compound & symmetry & observed & functional & remark & net spin moment [μB/atom] \\
\hline
tetragonal Fe$_3$CoAl$_4$ & I4/mmm & - & DFT (r2SCAN) & the magnetic order is undecided & 0.41 \\
Heusler Ni$_2$MnSn & - & saturation moment per atom = 1.05 μB (L2_1 Heusler) & DFT (r2SCAN) & - & 1.11 \\
orthorhombic ThNiSi$_2$ & Cmcm & - & DFT (r2SCAN) & - & 0.00 \\
orthorhombic Sr$_5$Bi$_2$Sb$_2$ & Cmce & - & r2SCAN+rVV10 & - & 0.00 \\
tetragonal Ga$_2$VO$_4$ & P4$_1$22 & - & r2SCAN+U & - & 0.00 \\
CuCrTe2 & R3m & - & DFT (r2SCAN) & the magnetic order is undecided & 0.76 \\
mercury beryllium telluride (HgBeTe₂) & I4̄2d, No. 122 & - & HSEsol & - & 0.00 \\
orthorhombic BaNi$_2$P$_3$ & Cmcm & - & DFT (r2SCAN) & - & 0.00 \\
monoclinic Cu$_2$AlS$_3$ & Cc & - & hybrid DFT (HSE06) & - & 0.17 \\
tetragonal Rb$_2$BaPt$_2$(CN)$_8$ & P4/mmm & - & DFT (r2SCAN) & - & 0.00 \\
tetragonal CuMg$_2$GaSe$_4$ & I$\bar{4}$ & - & DFT (r2SCAN) & - & 0.00 \\
monoclinic Cs$_2$Gd$_4$Cu$_4$S$_9$ & C2/m & - & DFT (r2SCAN) & - & 0.00 \\
MnAl2Si & P42/mnm & - & DFT (r2SCAN) & - & 0.00 \\
NbWB & Cmcm & - & DFT-PBEsol & - & 0.00 \\
tetragonal Ca$_3$BN$_3$ & P4/mmm & - & hybrid DFT (HSE06) & - & 0.00 \\
Sr5Cr5O14 & R-3m & - & DFT (r2SCAN) & - & 0.00 \\
NiV2Se4 & C2/m & - & r2SCAN+rVV10 & - & 0.00 \\
ScNiSn & Pnma & - & DFT (r2SCAN) & - & 0.00 \\
anilite (Cu$_7$S$_4$) & - & - & DFT (r2SCAN) & - & 0.00 \\
rhombohedral InAsO$_3$ & R3m & - & r2SCAN+rVV10 & - & 0.00 \\
LiMn16O32 & Pm & - & r2SCAN+U & the magnetic order is undecided & 0.02 \\
orthorhombic SrNi$_2$P$_2$ & Immm & - & DFT (r2SCAN) & - & 0.00 \\
Li2MgIn8 & P4/mmm & - & DFT (r2SCAN) & - & 0.00 \\
cubic Co$_2$RuAl & Fm$\bar{3}$m & - & DFT (r2SCAN) & - & 1.19 \\